BiIrP in P2_1/c by PBEsol (remark: doubtful: the gap is so narrow that the bands may be crossed or inverted) -> calculated bandgap 0.1 eV
Zn3NiY (010) surface in P2_1/m, 6.0 Å thick layer by HSE12s -> calculated bandgap 0.0 eV
ScTlGeBr6 in P312, (11-20) surface, 3.5 Å film by HISS+SOC -> calculated bandgap 3.8 eV
Zn3Au2Ni, (101)-oriented slab, roughly 9 angstroms thick, using the ordered phase's crystallographic axes, outermost gold atoms replaced by palladium by HSE06 -> calculated bandgap 0.0 eV
Cu3Ni2Mg in R-3m by r2SCAN -> calculated bandgap 0.0 eV
Au3V in P4/nmm by r2SCAN+SOC -> calculated bandgap 0.0 eV
magnesium carbodiimide in F222 by HSE06 -> calculated bandgap 5.1 eV
YCa4Se5 in I4/mmm by HISS -> calculated bandgap 0.0 eV
Ca2SrTe3 (10-10) surface in P-3m1, 11.8 Å thick layer by HSE12s+SOC -> calculated bandgap 1.1 eV
Ti2TaHfSe8 in C2/m by HSE06+D3(BJ) -> calculated bandgap 0.0 eV
IrPdSi2 in Pmc21, (010) surface, 6.1 Å film by MVS -> calculated bandgap 0.0 eV
AgMnSe2 in R3m, (11-20) surface, 3.7 Å film by HSE06 (remark: not the ground state; doubtful) -> calculated bandgap 0.7 eV